## Sr2TiTaO6 (space group I4/m), Nb substituting for Ta, 1 in 4
PBE results
density of states within about 0.4 eV of the Fermi level: 0.210 states/eV per atom

## AlAs₂Ga (space group Cm)
LDA results
remark: doubtful: it includes the strain energy of another functional's geometry
formation energy: -0.41 eV/atom

## NaLi2N3O6 (space group Imm2)
PBEsol results
remark: doubtful: the cell and its end members may not have kept one structure
energy of mixing from NaNO2 and LiNO2 in the Imm2 structure: 12.58 meV/atom

## Cl₂NbS₂ (space group C2/m), sheet, 2-layer stack
HSE06@PBE results
electron affinity: 3.48 eV

## AgCuInSn (space group P3m1)
MACE-MPA-0 (machine-learned potential) results
volume: 22.5 Å³/atom

## Be₃Mn (111) surface (space group Pm-3m), 11.2 Å thick film
PBEsol results
density of states within about 0.2 eV of the Fermi level: 0.518 states/eV per atom
spin polarisation near the Fermi level: 20.78 %
largest spin moment on one atom: 0.489 μB

## CdO₈W₂Zn (space group P2), F_{O} (site 2 of 4), 12.5% F doping
PBEsol results
lattice constant a: 4.841 Å
lattice constant b: 5.802 Å
lattice constant c: 5.175 Å
mean distance from the doped site to its 4 nearest neighbours: 2.291 Å
change in volume per atom: 2.587 %

## HfTe2 (space group P-3m1), neutral Li interstitial, under +1.2% of biaxial strain in the (0001) plane, 27-atom cell, Te-rich
PBE+D3(BJ) results
formation energy: -1.34 eV

## O₅TaV (100) surface (space group Pmn2₁), 3.8 Å thick film
PBE results
electron affinity: 4.72 eV

## AuP₂Tl (11-20) surface (space group R3m), 6.1 Å thick film
PBE+D3 results
density of states within about 0.2 eV of the Fermi level: 0.354 states/eV per atom

## B₆La (111) surface (space group Pm-3m), 4.8 Å thick film
PBEsol results
electron affinity: 3.95 eV

## HfO₄Zr (010) surface (space group Pmmn), 5.4 Å thick film
HSE06@PBE results
ionization energy: 6.06 eV

## Sc2InGa2N5 (space group Cm)
r2SCAN+D3(BJ) results
remark: doubtful: it includes the strain energy of another functional's geometry
formation energy: -0.94 eV/atom

## GaSb (space group R3m), Hg_{Ga}, 1-in-16 doping, with -1.5% equibiaxial strain parallel to (111)
LDA results
calculated gap between filled and empty levels: 0.000 eV

## δ-NTi (001) surface, 10.6 Å thick film
PBE results
work function: 2.91 eV
measured: NTi (Fm-3m): work function 4.7 eV

## AuIn2Sn2 (space group Fmm2)
PET-OMAD-S (machine-learned potential) results
remark: doubtful
formation energy: -0.05 eV/atom

## rock-salt RbH (space group Fm-3m), (110) surface, 12.6 Å film
HSE06@PBE results
ionization energy: 3.88 eV

## Cd₃Se₄Zn (space group P-43m)
PBE+D3(BJ) results
calculated widest gap near the Fermi level: 0.740 eV
calculated gap between filled and empty levels: 0.740 eV

## CSi₇ (010) surface (space group Cm), 5.4 Å thick film
r²SCAN results
density of states within about 0.2 eV of the Fermi level: 0.190 states/eV per atom

## zinc-blende GaP (space group F-43m), Se_{P}, 1-in-16 replacement
SevenNet-l3i5+D3(BJ) (machine-learned potential) results
substitution energy: -0.30 eV

## CaFeO₆Si₂ (space group C2/c), N_{O} (site 1 of 3), 4.17% N doping
r²SCAN results
net spin moment of the cell: 17 μB
largest spin moment on one atom: 3.834 μB

## Cs₂KRbS₆ (space group Cm)
SevenNet-l3i5 (machine-learned potential) results
volume: 33.6 Å³/atom

## Cl₈HfZr (space group P2)
PBE+D3(BJ) results
static dielectric constant: 5.9

## Au (001) surface (space group Im-3m), 8.3 Å thick film
r²SCAN results
work function: 4.90 eV
measured: Au (fcc, Fm-3m): work function 5.47 eV (single crystal, (001) face)

## ScAlN2 (space group P4/mmm), (110) surface, 6.4 Å film
HSE06 results
calculated smallest direct gap: 2.377 eV

## C (10-11) surface (space group R-3), slab thickness 7.1 Å, H-passivated
HSE06@PBE results
calculated band gap: 3.97 eV
measured: C (diamond, Fd-3m): band gap 5.47 eV (undoped)

## Au2CuSn3 (space group R-3c)
PBEsol results
formation energy: -0.16 eV/atom

## BaO₃Ta (space group Pm-3m), Ca_{Ba}, 1-in-8 replacement
PBEsol results
remark: doubtful
density of states within about 0.4 eV of the Fermi level: 0.258 states/eV per atom

## CoFe₂Mn₂ (100) surface (space group C2/m), 5.7 Å thick film
PBEsol results
density of states within about 0.2 eV of the Fermi level: 1.372 states/eV per atom
spin polarisation near the Fermi level: 22.39 %
largest spin moment on one atom: 2.857 μB

## MoSeTe (space group P-6m2), Nb_{Mo} (next to 3 Se and 3 Te), 8.33% Nb doping
rev-vdW-DF2 results
lattice constant a: 3.433 Å
lattice constant c: 26.93 Å
mean distance from the doped site to its 6 nearest neighbours: 2.677 Å
change in volume per atom: 0.227 %

## H₃NO₆Sr₂ (space group P-62m)
PBE results
mean electronic relative permittivity: 2.801

## BiCdPSn (space group R3m)
PET-MAD-S 1.6 (machine-learned potential) results
volume: 31.7 Å³/atom